DFT results

According to r²SCAN+U, Dy2 Mo2 O7 [I4₁/a] has an electron density of states mass of 1.1 m_e, an effective density of conduction states at 300 K of 2.9e+19 per cm³, a distance to the next conduction band of its spin of 0.39 eV, a distance to the conduction bottom of the other spin of 1.26 eV, a hole mass of 1.9 m_e and a hole density of states mass of 3.6 m_e.
According to r2SCAN meta-GGA, Ir6 Ti1 W1 [P-6m2] has a field gradient Vzz (Ti) of -1.45 ×10²¹ V/m², a field gradient's asymmetry (Ti) of 0.00, a quadrupole coupling size (Ti) of 8.63 MHz, a highest NQR line (Ti) of 1.85 MHz, a field gradient Vzz (W) of -6.67 ×10²¹ V/m² and a field gradient's asymmetry (W) of 0.00.
According to r²SCAN shifted to the HSE06 gap, Co2 N4 Sr5 [P4/ncc] has a theoretical onset above band gap of 0.07 eV, an onset of direct absorption at 10 per μm of 1.79 eV, a direct absorption at 589 nm of 17 per μm and an efficiency of an ideal solar cell 0.5 μm thick by direct absorption of 30.0 %.
According to r2SCAN meta-GGA, Am1 Cs5 O6 [C2/m] has a theoretical least direct gap of 0.59 eV and a theoretical band gap with spin-orbit coupling of 1.27 eV.